DFT results

reaction Ni(Me-amd)2* → Ni(Me-amd)* + Me-amd* on Ni-terminated δ-Ni2Si(100) (axes b < a < c) precovered with 6.4 CH3 per nm², 1.57 nm² cell, Me-amd: N,N'-dimethylacetamidinate
functional: harmonic transition-state theory on rev-vdW-DF2
remark: this method missed its lab check on clean surfaces' barriers; the barrier may be too high, as the path starts above the reactants' lowest state; the saddle has no imaginary mode on a rigid slab; the surface itself rearranges; the layer rearranges into a higher form than its reference, and a lower one may exist; DFT didn't follow the whole path; the saddle is mainly another motion than the bond's breaking; may be too fast, as any rise to the separated fragments isn't counted
log₁₀ of the reaction probability per gas-surface collision at 300 °C, without blocking by the layer: -2.8

the reaction NH3* → NH2* + H* on Mo(110) precovered with 2.9 (CH3)3CN per nm², 1.75 nm² cell
functional: harmonic transition-state theory on r2SCAN+rVV10//rev-vdW-DF2
remark: the same calculation in rev-vdW-DF2 missed its lab check on clean surfaces' barriers; any barrier to entering the layer is left out
log₁₀ of the reaction probability per gas-surface collision at 300 °C, without blocking by the layer: -0.9

bond scission CH$_{3}$OH(a) → CH$_{2}$OH(a) + H(a) on Ru(10$\bar{1}$5) with an ethylbenzene adlayer of 1.8 molecules/nm², 1.69 nm² cell, PhEt: ethylbenzene
functional: harmonic transition-state theory on rev-vdW-DF2
remark: this method missed its lab check on clean surfaces' barriers; any barrier to entering the layer is left out
log₁₀ of the reaction probability per gas-surface collision at 300 °C, without blocking by the layer: -1.7

dissociation of adsorbed CH$_{3}$OH into adsorbed CH$_{2}$OH and H on F-precovered Ir(111) (3.9 F atoms per nm²), slab cell with a surface area of 1.03 nm²
functional: harmonic transition-state theory on RPBE//rev-vdW-DF2
remark: any barrier to entering the layer is left out
log₁₀ of the reaction probability per gas-surface collision at 300 °C, without blocking by the layer: -6.9

the reaction Rh(acac)(CO)2* → Rh(acac)(CO)* + CO* on Rh(111) precovered with 5.1 O per nm², 1.57 nm² cell, acac: acetylacetonate
functional: harmonic transition-state theory on RPBE//rev-vdW-DF2
remark: may be too fast, as any rise to the separated fragments isn't counted
log₁₀ of the reaction probability per gas-surface collision at 300 °C, without blocking by the layer: -11.7

reaction Cu(P(CH3)3)(acac)* → Cu(CH3C(O)CHC(CH2)O)(P(CH3)3)* + H* on Al-terminated θ-CuAl2(001), acac: acetylacetonate
functional: harmonic transition-state theory on RPBE//rev-vdW-DF2
remark: a reactant or product has no intact minimum
common logarithm of the reaction probability per molecule striking the surface from the gas at 300 °C: -6.0

reaction SiH2Cl2* → SiH2Cl* + Cl* on Co/Si-terminated CoSi(100) precovered with 8.5 Cl per nm², slab cell with a surface area of 1.17 nm²
functional: harmonic transition-state theory on r2SCAN+rVV10//rev-vdW-DF2
remark: the same calculation in rev-vdW-DF2 missed its lab check on clean surfaces' barriers; the layer rearranges into a higher form than its reference, and a lower one may exist; the slab's lower magnetic state isn't used
log₁₀ of the reaction probability per gas-surface collision at 300 °C, without blocking by the layer: -24.9

reaction HI* → H* + I* on Al/Ni-terminated NiAl(110) precovered with 4.3 I per nm², slab cell with a surface area of 0.94 nm²
functional: harmonic transition-state theory on r2SCAN+rVV10//rev-vdW-DF2
remark: the same calculation in rev-vdW-DF2 missed its lab check on clean surfaces' barriers; any barrier to entering the layer is left out
log₁₀ of the reaction probability per gas-surface collision at 300 °C, without blocking by the layer: -0.2

reaction Ti(N(CH3)2)4* → Ti(N(CH3)2)3* + N(CH3)2* on Si-terminated C54-TiSi2(111) precovered with 8.8 Si per nm², slab cell with a surface area of 1.82 nm²
functional: harmonic transition-state theory on RPBE//rev-vdW-DF2
remark: the barrier may be far too high, as the path may not begin at the reactant's lowest pose; the search may have missed a lower arrangement of the layer; DFT didn't follow the whole path
common logarithm of the reaction probability per molecule striking the surface from the gas at 300 °C: -15.2

Si$_{2}$H$_{6}$* → SiH$_{3}$SiH$_{2}$* + H* on Si-terminated tetragonal MoSi$_{2}$(112) with 16.9 preadsorbed Si atoms/nm², slab cell with a surface area of 1.24 nm²
functional: harmonic transition-state theory on rev-vdW-DF2
remark: this method missed its lab check on clean surfaces' barriers; the layer has a lower arrangement that the search missed; the surface itself rearranges; counts from the reactant's rearranged layer
common logarithm of the reaction probability per molecule striking the surface from the gas at 300 °C: -1.8

reaction Al(CH3)2Cl* → Al(CH3)Cl* + CH3* on Al/Co-terminated CoAl(110) precovered with 1.9 (EtCp) per nm², slab cell with a surface area of 1.6 nm²
functional: harmonic transition-state theory on RPBE//rev-vdW-DF2
remark: may be too fast, as any rise to the separated fragments isn't counted
log₁₀ of the reaction probability per gas-surface collision at 300 °C, without blocking by the layer: -9.8

reaction NiCp2* → Ni(cyclo[CCHCHCHCH])(Cp)* + H* on Ni/Si-terminated NiSi(111) precovered with 1.3 (Cp) per nm², slab cell with a surface area of 1.54 nm²
functional: harmonic transition-state theory on optB88-vdW//rev-vdW-DF2
remark: the same calculation in rev-vdW-DF2 missed its lab check on clean surfaces' barriers; any barrier to entering the layer is left out; may be too fast, as any rise to the separated fragments isn't counted
log₁₀ of the reaction probability per gas-surface collision at 300 °C, without blocking by the layer: 0.0

reaction Ti(CH3CH(CH3)O)4* → Ti(CH3CH(CH3)O)3(CH3C(CH3)O)* + H* on Al-terminated Al3Ti(110) precovered with 5.9 CH3 per nm², slab cell with a surface area of 1.87 nm²
functional: harmonic transition-state theory on r2SCAN+rVV10//rev-vdW-DF2
remark: the same calculation in rev-vdW-DF2 missed its lab check on clean surfaces' barriers; the barrier may be too low, as DFT didn't follow the whole path; may be too fast, as any rise to the separated fragments isn't counted
log₁₀ of the reaction probability per gas-surface collision at 300 °C, without blocking by the layer: -16.2

conversion of the SiI$_{3}$OC(CH$_{3}$)(CHC(CH$_{3}$)(O)) adsorbate to acetylacetonate and SiI$_{3}$ adspecies at the Si-terminated (011) surface of the MnP-type phase of RhSi (unit cell with b < a < c), acac: acetylacetonate
functional: harmonic transition-state theory on optB88-vdW//rev-vdW-DF2
remark: the same calculation in rev-vdW-DF2 missed its lab check on barriers; only an estimate, as no saddle converged; a reactant or product has no intact minimum; further bonds break past the saddle
common logarithm of the reaction probability per molecule striking the surface from the gas at 300 °C: 0.0